In3PAsSb in Imm2, (100) surface, 8.9 Å film
functional: GGA-PBEsol
valence band maximum below the vacuum level: 4.7 eV

Al2PAs in P3m1, (11-20) surface, 11.9 Å film
functional: vdW-DF-C09
valence band maximum below the vacuum level: 5.4 eV

CsI in Fm-3m, (001) surface, 11.5 Å film
functional: GGA-PBEsol
valence band maximum below the vacuum level: 5.5 eV
measured: CsI (Pm-3m): ionisation energy = 6.45 eV (photoelectric threshold)

Tl3AsSe3 in R3m, rhombohedral, (11-20) facet, 9.7 Å thick layer
functional: revPBE
valence band maximum below the vacuum level: 4.4 eV

ordered Cd0.5Zn0.5Se0.75Te0.25 in Cm, monoclinic, (010) facet, 10.5 Å thick layer
functional: GGA-PBEsol
valence band maximum below the vacuum level: 5.5 eV

ordered In0.2Ga0.4Al0.4Sb in R3m, rhombohedral, (11-20) facet, 6.7 Å thick layer
functional: GGA-PBE
valence band maximum below the vacuum level: 4.7 eV

scheelite-type ReAgO4, (001) facet, 5.8 Å thick layer
functional: PBE0@PBE
valence band maximum below the vacuum level: 8.8 eV

MgNaAs in P4/nmm, tetragonal, (001) facet, 14.2 Å thick layer
functional: HSE06@PBE
valence band maximum below the vacuum level: 3.4 eV

rocksalt PbSe, (001) facet, 6.1 Å thick layer
functional: GGA-PBEsol
valence band maximum below the vacuum level: 4.4 eV

ordered Cd0.5Zn0.5S in R3m, rhombohedral, (11-20) facet, 9.9 Å thick layer
functional: GGA-PBE
valence band maximum below the vacuum level: 5.9 eV

Ta2O5 in Cmmm, orthorhombic, (010) facet, 6.4 Å thick layer
functional: HSE06@PBE
valence band maximum below the vacuum level: 6.8 eV

WSSe in R3m, rhombohedral, free-standing 2D crystal, thickness of 2 layers
functional: DFT-LDA
remark: doubtful
valence band maximum below the vacuum level: 4.7 eV